Simulation summary

r²SCAN predicts that hexagonal Ti₆RuSn₂ (space group P6̄2m, No. 189) has a ρλ along the worst axis of 38.4 ×10⁻¹⁶ Ω m². r²SCAN predicts that monoclinic TiNi₂Pt₈ (space group C2/m, No. 12) has a ρλ along the worst axis of 16.1 ×10⁻¹⁶ Ω m² and a current spin polarisation P of -4 %. r²SCAN gives orthorhombic BaBi₂F₁₁ (space group Ibam, No. 72) a ρλ along the worst axis of 322 ×10⁻¹⁶ Ω m². r²SCAN gives orthorhombic Sc₃CBi (space group Cmcm, No. 63) a ρλ along the worst axis of 79.5 ×10⁻¹⁶ Ω m². r²SCAN predicts that monoclinic Ba₂SrTaO₆ (space group C2/m, No. 12) has a ρλ along the worst axis of 69.0 ×10⁻¹⁶ Ω m² and a current spin polarisation P of -100 %. r²SCAN predicts that hexagonal Zr₆RhAs₂ (space group P6̄2m, No. 189) has a ρλ along the worst axis of 28.7 ×10⁻¹⁶ Ω m². r²SCAN gives tetragonal Ca₂RhPt₃As₄ (space group P4̄m2, No. 115) a ρλ along the worst axis of 31.7 ×10⁻¹⁶ Ω m². r²SCAN gives orthorhombic Y₃CBi (space group Cmmm, No. 65) a ρλ along the worst axis of 37.0 ×10⁻¹⁶ Ω m². r²SCAN predicts that TbPt2Ge2 (space group P4/nmm) has a ρλ along the worst axis of 25.8 ×10⁻¹⁶ Ω m². r²SCAN predicts that tetragonal ScNi₂As₂ (space group P4/nmm, No. 129) has a ρλ along the worst axis of 39.9 ×10⁻¹⁶ Ω m². r²SCAN predicts that monoclinic Sc₃InO (space group Cm, No. 8) has a ρλ along the worst axis of 46.3 ×10⁻¹⁶ Ω m² and a current spin polarisation P of -21 %. r²SCAN gives hexagonal HfTaB₄ (space group P6/mmm, No. 191) a ρλ along the worst axis of 9.86 ×10⁻¹⁶ Ω m².